First-principles data

According to r2SCAN, the (11$\bar{2}$0) facet of Ti$_4$InGeC$_2$ in P$\bar{6}$m2 (slab thickness = 4.6 Å) has an average DOS within approximately ±0.2 eV of the Fermi level of 0.575 states/eV per atom.
According to r2SCAN, the (100) facet of LaCuAuGe$_2$ in I$\bar{4}$m2 (slab thickness = 6.4 Å) has an average DOS within approximately ±0.2 eV of the Fermi level of 0.524 states/eV per atom.
At the r2SCAN level, Sr$_2$MgZn in P4/mmm shows an average DOS within approximately ±0.2 eV of the Fermi level of 0.754 states/eV per atom and an average Fermi velocity of 4.556 10⁵ m/s.
According to r2SCAN+SOC, Hf$_2$N in P$\bar{3}$m1 has an average DOS within approximately ±0.2 eV of the Fermi level of 0.679 states/eV per atom and an average Fermi velocity of 3.393 10⁵ m/s.
According to SCAN+rVV10, the (11-20) surface of CrWCN in P3m1 (5.6 Å film) has an average DOS within approximately ±0.2 eV of the Fermi level of 0.509 states/eV per atom.
At the r2SCAN level, the (010) facet of Ba$_5$Ca in Amm2 (slab thickness = 8.5 Å) shows an average DOS within approximately ±0.2 eV of the Fermi level of 1.593 states/eV per atom.
According to PBEsol, a (110) thin film of Ce$_4$N$_2$Se$_3$ (around 8 Å in thickness) has an average DOS within approximately ±0.2 eV of the Fermi level of 2.995 states/eV per atom, a spin polarization ratio near the Fermi energy of 87.45 % and a highest spin moment of any atom of 0.759 Bohr magnetons.
According to HSE06, the (110) facet of WCo$_5$Al$_4$ in P4/mmm (slab thickness = 7.8 Å) has an average DOS within approximately ±0.2 eV of the Fermi level of 0.339 states/eV per atom.
According to PBEsol, the (11-20) surface of La2AgIn3 in P3m1 (9.8 Å film) has an average DOS within approximately ±0.2 eV of the Fermi level of 0.821 states/eV per atom.
According to PBEsol, the (100) facet of TiCoAl in I4mm (slab thickness = 8.5 Å) has an average DOS within approximately ±0.2 eV of the Fermi level of 0.957 states/eV per atom.
At the PBEsol level, the (001) facet of Ta$_2$W in I4/mmm (slab thickness = 9.8 Å) shows an average DOS within approximately ±0.2 eV of the Fermi level of 0.828 states/eV per atom.
According to HSE06, the (110) facet of CaHf$_4$Zn$_5$ in P4/mmm (slab thickness = 7.0 Å) has an average DOS within approximately ±0.2 eV of the Fermi level of 0.578 states/eV per atom.
At the LDA level, the (110) facet of Rh$_2$In$_5$ in C2/m (slab thickness = 11.1 Å) shows an average DOS within approximately ±0.2 eV of the Fermi level of 0.481 states/eV per atom.
At the PBEsol level, Hf$_4$ZrFe$_5$ in P4/mmm shows an average DOS within approximately ±0.2 eV of the Fermi level of 0.495 states/eV per atom.
According to MVS, the (100) facet of CaIrSn$_3$ in I4mm (slab thickness = 7.1 Å) (remark: doubtful: the cells may differ in a second way, such as a distortion that only some of them made, so their differences needn't come from the stated change) has an average DOS within approximately ±0.2 eV of the Fermi level of 0.465 states/eV per atom.
According to HSE06, the (11$\bar{2}$0) facet of BaMg$_2$Ag$_4$Zn in R$\bar{3}$m (slab thickness = 4.6 Å) (remark: doubtful) has an average DOS within approximately ±0.2 eV of the Fermi level of 0.255 states/eV per atom.
At the r2SCAN level, the (110) facet of W$_3$Cr$_2$ in P4/mmm (slab thickness = 6.4 Å) shows an average DOS within approximately ±0.2 eV of the Fermi level of 0.890 states/eV per atom.
According to PBEsol, the (10-11) surface of PtPd3Cu3 in R-3 (11.0 Å film) has an average DOS within approximately ±0.2 eV of the Fermi level of 1.044 states/eV per atom.
At the HSE06 level, the (100) facet of Pt$_5$Ge$_2$ in C2/c (slab thickness = 10.7 Å) shows an average DOS within approximately ±0.2 eV of the Fermi level of 0.301 states/eV per atom.
At the rMS-RPBEl level, the (110) facet of TiW$_2$Mn in F$\bar{4}$3m (slab thickness = 4.3 Å) shows an average DOS within approximately ±0.2 eV of the Fermi level of 1.000 states/eV per atom.
At the mBEEF level, the (110) facet of Ti$_2$FePt in P4/mmm (slab thickness = 8.1 Å) shows an average DOS within approximately ±0.2 eV of the Fermi level of 0.838 states/eV per atom.
At the LDA level, SrSn$_2$Ge$_2$ in P$\bar{3}$m1 shows an average DOS within approximately ±0.2 eV of the Fermi level of 0.273 states/eV per atom.
At the LDA level, W2CoNi in C2/m shows an average DOS within approximately ±0.2 eV of the Fermi level of 1.052 states/eV per atom and an average Fermi velocity of 3.360 10⁵ m/s.
At the r2SCAN level, the (001) facet of SrN in C2/m (slab thickness = 13.3 Å) shows an average DOS within approximately ±0.2 eV of the Fermi level of 0.623 states/eV per atom.